Calculated properties

Formula	Symmetry	Case	Theory	Median photon energy hν for optical transitions [eV]
trigonal K₂ScInO₄	P-3m1	1 + 1 superlattice	HSE06	10.45
monoclinic TiZrSSe₃	Pm	-	r2SCAN+D3(BJ)	2.083
monoclinic Sr₂MgZnP₂F₂	P2₁/m	2 + 2 superlattice	HSE06	5.561
tetragonal LaKF₄	P4/mmm	-	GGA-PBEsol	12.11
orthorhombic Cu₂GeTeSe₂	Cmc2₁	-	r²SCAN	2.529
MgSnO3	Cmcm	-	revM11	17.68
Cs6TeSe5	P31m	-	HSE06	7.011
trigonal Mg₄ZnHgAs₄	P3m1	2 + 2 superlattice	HSE06	3.985
PbSe2	Pnnm	-	QSGW	4.427
Ge2STe	Pm	-	rev-vdW-DF2	2.329
tetragonal MgZnC	P4/nmm	1 + 1 superlattice	HSE06	5.553
RbCuC2	P4/mmm	-	TASK	5.094
trigonal K₆OS₂	P-3m1	-	r²SCAN	6.537
orthorhombic CsLaCdS₃	Cmcm	-	SOGGA	5.700
trigonal K₆OSe₂	P-3m1	-	HSE06	6.833
orthorhombic PbS₂	Pnnm	-	HLE16	4.796